At the rev-vdW-DF2//r2SCAN+rVV10 level, the reaction InCl3(g) → InCl2* + Cl* (dissociative adsorption) at the two atoms of one dimer (bare Ge and bare Ge) on otherwise H-covered Ge(001)-2×1 (2.56 nm² cell) (remark: r2SCAN+rVV10 missed its lab check on barriers; a higher saddle may lie on the way; no saddle was found) shows an E_act, measured from the start of the reaction coordinate of 0.09 eV.
At the HSE06-D3(BJ)//r2SCAN+rVV10 level, the reaction O-H* + O-AlBr2* → (O)2AlBr* + HBr (later ligand exchange; following O-H* + AlBr3 → O-AlBr2* + HBr; the grafted Al is bonded to one O and one OH of the surface) on amorphous SiO₂ with 4.1 OH/nm² (surface cell area 1.45 nm²) (remark: r2SCAN+rVV10 missed its lab check on barriers; one patch of a glass that a learned potential made) shows a reaction barrier of 1.40 eV.
At the HSE06-D3(BJ)//r2SCAN+rVV10 level, the reaction N-H* + ZrCp(NMe2)3 → N-Zr(C5H5)(NMe2)2* + HNMe2 (first ligand exchange) on NH₂- and H-passivated Si(100)-2×1 with one of each per dimer, lined up on opposite sides of the dimer row (1.18 nm² surface cell) (remark: r2SCAN+rVV10 missed its lab check on barriers) shows a forward barrier from the adsorbed state of 0.48 eV, an E_TS relative to the separated reactants of -0.33 eV, an E_a,rev (from adsorbed products) of 0.59 eV and an overall activation energy (maximum energy increase from any state to any later state, including desorption) of 0.48 eV.